DD-RSH-CAM predicts that O vacancy in NaLi3SiO4 [I41/a] (site 16f at 0.1 0.41 0.45) (remark: further charges may be stable) has a charge-state transition level (2+/0) referenced to the VBM of 5.71 eV and a charge-state transition level (2+/0) under the CBM of 3.52 eV.